At the DFT (PBEsol) level, a (110)-oriented surface of Ir1 Nb1 Ta1 Ti1 (F-43m) (8.9 Å film) shows an electron work function of 4.54 eV.

According to r2SCAN meta-GGA, C-site B in C2 Se1 Sn1 V4 (P-6m2) (1 in 8) has a density of electronic states g(E) within roughly 0.4 eV on either side of the Fermi level of 0.699 states/eV per atom.

At the DFT (PBEsol) level, Sn-site Si in Pd9 Sn2 V1 (P4/mmm) (1 in 4) shows a density of electronic states g(E) within roughly 0.4 eV on either side of the Fermi level of 0.566 states/eV per atom, a spin polarization near the Fermi level of 36.05 % and a largest local spin magnetic moment μ_spin of 1.008 Bohr magnetons.

According to HSE06 hybrid DFT, the (100) surface of PtNi4Cu4 (I4/mmm) (7.6 Å film) (remark: doubtful) has an electron work function of 4.19 eV.

According to GFN1-xTB (tight binding), Mo-site Ta (site 2 of 3) in Mo3 S5 Se1 (P3m1) (1 in 12) (remark: doubtful: it relaxed to a cell whose proportions differ from the given one's by over 8%) has a calculated maximum gap around the Fermi energy of 0.401 eV and a calculated gap between the highest occupied and lowest unoccupied levels of 0.000 eV.

According to HSE06 hybrid DFT, S-site N in Cd1 Na2 S1 Te1 (P3m1) (16.7% N) has a total magnetization of the cell of 1 Bohr magnetons and a largest local spin magnetic moment μ_spin of 0.634 Bohr magnetons.

At the DFT (PBEsol) level, P-site Sb (site 6 of 8) in Ba1 P10 (Cmc2_1) (1 in 60) shows a ΔE_sub of 0.86 eV.

According to DFT (PBEsol), Ca1 Mo6 S8 (R-3) has a density of electronic states g(E) within roughly 0.4 eV on either side of the Fermi level of 0.514 states/eV per atom.

At the HSE06 hybrid DFT level, Cu4 Hf1 Zn4 (I4/mmm) (remark: doubtful: it includes the strain energy of another functional's geometry) shows a ΔEf of -0.05 eV per atom.

At the HSE06 hybrid DFT level, Li4Hf3TiRh4Pb4 (P-43m) shows a ρ_calc of 11.57 g/cc, a mean distance to the closest neighbouring atom of 2.751 Å, an a of 6.428 Å, a Hf–neighbour distance averaged over the 8 closest atoms of 2.801 Å and a Ti–neighbour distance averaged over the 8 closest atoms of 2.731 Å.

According to r²SCAN+SOC, Pd-site Li in Ga1 In1 Nb2 Pd4 (Pmmm) (1 in 16) has a density of electronic states g(E) within roughly 0.4 eV on either side of the Fermi level of 0.609 states/eV per atom.

According to GW (G₀W₀@r²SCAN), a sheet of PtSe2Br2 has a calculated maximum gap around the Fermi energy of 1.907 eV and a calculated gap between the highest occupied and lowest unoccupied levels of 1.907 eV.